First-principles data

Formula & Space group & Theory & V/N [A^3/atom] \\
\hline
ScHfN$_{2}$ & P4/mmm, no. 123 & PET-OMat-S (machine-learned potential) & 11.5 \\